gaseous RuH(PF3) (name: hydrido(trifluorophosphine)ruthenium) was studied in CCSD(T)//ωB97X-D3(BJ) (remark: not checked against measurements), where its IP_vert equals 8.21 eV, its adiabatic IP equals 7.87 eV, its vertical EA equals 0.96 eV, its adiabatic EA equals 1.30 eV and its vertical electron detachment energy of the anion equals 2.38 eV.
Within B2GP-PLYP-D3(BJ)//ωB97X-D3(BJ), gaseous WO2(OH)(OtBu) (name: (tert-butoxo)(hydroxo)dioxotungsten) (remark: not checked against measurements; spin-contaminated) is found to have an IP_vert of 11.00 eV.
gaseous TiI2 (name: titanium diiodide) was studied in r²SCAN-D4//ωB97X-D3(BJ), where its IP_vert equals 7.89 eV.
gaseous GaFCl (name: chlorofluorogallium) was studied in CCSD(T)//ωB97X-D3(BJ) (remark: not checked against measurements), where its IP_vert equals 9.77 eV, its adiabatic IP equals 8.62 eV, its vertical EA equals 2.49 eV, its adiabatic EA equals 3.02 eV and its vertical electron detachment energy of the anion equals 3.61 eV.
Within r²SCAN-D4//ωB97X-D3(BJ), gaseous n-C4F9 (name: nonafluorobutyl radical) (remark: not checked against measurements) is found to have an IP_vert of 9.99 eV, a vertical EA of 0.88 eV and a vertical electron detachment energy of the anion of 2.75 eV.
gaseous CHF2CHF (name: 1,2,2-trifluoroethyl radical) was studied in ωB97M-V//ωB97X-D3(BJ) (remark: not checked against measurements), where its IP_vert equals 9.83 eV, its vertical EA equals 0.40 eV, its adiabatic electron affinity (anion is a weakly bound complex of fragments) equals 1.87 eV and its anion vertical detachment energy (anion consists of loosely bound fragments) equals 4.50 eV.
gaseous InCl2(dmp) (name: dichloro(3-dimethylaminopropyl)indium) was studied in r²SCAN-D4//ωB97X-D3(BJ) (remark: not checked against measurements), where its IP_vert equals 8.77 eV, its adiabatic IP equals 8.11 eV, its adiabatic EA equals 0.79 eV and its vertical electron detachment energy of the anion equals 2.23 eV.
gaseous InCl2(OPh) (name: dichloro(phenoxo)indium) was studied in r²SCAN-D4//ωB97X-D3(BJ) (remark: not checked against measurements), where its IP_vert equals 8.32 eV, its adiabatic IP equals 7.83 eV, its vertical EA equals 1.17 eV, its adiabatic EA equals 2.64 eV and its vertical electron detachment energy of the anion equals 3.41 eV.
Within PBE0-D3(BJ)//ωB97X-D3(BJ), gaseous ZnCl(dmae) (name: chloro(2-dimethylaminoethoxo)zinc) (remark: not checked against measurements) is found to have an IP_vert of 8.95 eV, an adiabatic ionisation potential (AIP) for forming the rearranged cation of 8.04 eV, an adiabatic EA of 0.22 eV and a vertical electron detachment energy of the anion of 1.50 eV.
gaseous GeH2 (name: germylene) was studied in PBE0-D3(BJ)//ωB97X-D3(BJ), where its IP_vert equals 9.42 eV.
gaseous TaCpCl4 (name: tetrachloro(cyclopentadienyl)tantalum) was studied in r²SCAN-D4//ωB97X-D3(BJ) (remark: not checked against measurements), where its IP_vert equals 9.30 eV, its adiabatic IP equals 9.03 eV, its vertical EA equals 1.92 eV, its adiabatic EA equals 2.19 eV and its vertical electron detachment energy of the anion equals 2.35 eV.
gaseous Mo(NtBu)Me2 (name: (tert-butylimido)dimethylmolybdenum) was studied in B2GP-PLYP-D3(BJ)//ωB97X-D3(BJ) (remark: not checked against measurements; spin-contaminated), where its IP_vert equals 7.77 eV.
Within CCSD(T)//ωB97X-D3(BJ), gaseous ZnMe(SMe) (name: (methanethiolato)(methyl)zinc) (remark: not checked against measurements) is found to have an IP_vert of 8.76 eV and an adiabatic IP of 8.61 eV.
Within r²SCAN-D4//ωB97X-D3(BJ), gaseous PtCl2(CO)2 (name: dicarbonyldichloroplatinum) (remark: not checked against measurements) is found to have an IP_vert of 9.91 eV, an adiabatic IP of 9.64 eV, a vertical EA of 1.22 eV, an adiabatic EA of 1.98 eV and a vertical electron detachment energy of the anion of 3.01 eV.
Within ωB97M-V//ωB97X-D3(BJ), gaseous BiBr (name: bismuth monobromide) (remark: not checked against measurements) is found to have an IP_vert of 8.07 eV, an adiabatic IP of 8.03 eV, a vertical EA of 1.58 eV, an adiabatic EA of 1.79 eV and a vertical electron detachment energy of the anion of 1.80 eV.
gaseous HfCl3(acac) (name: (acetylacetonato)trichlorohafnium) was studied in B2GP-PLYP-D3(BJ)//ωB97X-D3(BJ) (remark: not checked against measurements), where its IP_vert equals 9.79 eV, its adiabatic IP equals 9.24 eV, its vertical EA equals 1.08 eV, its adiabatic EA equals 1.63 eV and its vertical electron detachment energy of the anion equals 2.08 eV.
Within PBE0-D3(BJ)//ωB97X-D3(BJ), gaseous GaCl2(NH2) (name: amidodichlorogallium) is found to have an IP_vert of 10.22 eV.
gaseous Lu(OH)2 (name: dihydroxolutetium) was studied in r²SCAN-D4//ωB97X-D3(BJ) (remark: not checked against measurements), where its IP_vert equals 6.20 eV, its adiabatic IP equals 6.09 eV, its vertical EA equals 0.68 eV, its adiabatic EA equals 0.73 eV and its vertical electron detachment energy of the anion equals 0.76 eV.
Within PBE0-D3(BJ)//ωB97X-D3(BJ), gaseous Ti(NMe2)2(OH) (name: bis(dimethylamido)(hydroxo)titanium) (remark: not checked against measurements) is found to have an IP_vert of 6.19 eV and an adiabatic IP of 6.02 eV.
gaseous HfCl2 (name: hafnium dichloride) was studied in B2GP-PLYP-D3(BJ)//ωB97X-D3(BJ) (remark: not checked against measurements; spin-contaminated), where its IP_vert equals 8.03 eV, its adiabatic IP equals 7.46 eV, its vertical EA equals 1.27 eV and its adiabatic EA equals 1.35 eV.
Within B2GP-PLYP-D3(BJ)//ωB97X-D3(BJ), gaseous Ca(O2CH)2 (name: bis(formato)calcium) (remark: not checked against measurements) is found to have an IP_vert of 10.86 eV, an adiabatic ionisation potential (AIP) for forming the rearranged cation of 9.95 eV, an adiabatic EA of 0.32 eV and a vertical electron detachment energy of the anion of 0.71 eV.
Within CCSD(T)//ωB97X-D3(BJ), gaseous SiCpH3 (name: (cyclopentadienyl)silane) (remark: not checked against measurements) is found to have an IP_vert of 8.68 eV and an adiabatic IP of 8.33 eV.
gaseous C6H5I (name: iodobenzene) was studied in B2GP-PLYP-D3(BJ)//ωB97X-D3(BJ), where its IP_vert equals 8.68 eV and its adiabatic IP equals 8.61 eV.
Within CCSD(T)//ωB97X-D3(BJ), gaseous Sn(SH)4 (name: tetrakis(sulfanyl)tin) (remark: not checked against measurements) is found to have an IP_vert of 9.78 eV, an adiabatic IP of 9.08 eV, a vertical EA of 0.40 eV, an adiabatic EA of 1.50 eV and a vertical electron detachment energy of the anion of 2.69 eV.